{"formula": "wurtzite CoO(0001) with 5.7 bridging OH per nm² (a model of cobalt's native oxide) versus amorphous SiO2 with 4.1 OH per nm²", "case": "initial uptake of HfCl4 after the inhibitor aniline (100 Pa; a layer with a one-molecule gap in each cell wherever it stays), p_precursor = 10 Pa", "xc": "transition-state theory on r2SCAN+rVV10 (no better than guessing on published processes)", "remark": "this method missed its lab check on sticking probabilities; first steps on ideal surfaces, not a film's selectivity; one patch of a glass that a learned potential made; the slab has a lower form; this approach missed its lab check on selectivity; uptake on oxidised Co may be too high", "log₁₀ of the uptake-rate ratio of oxidized Co to SiO2 at 150 °C": 0.0, "log₁₀ of the uptake-rate ratio of oxidized Co to SiO2 at 250 °C": 0.0}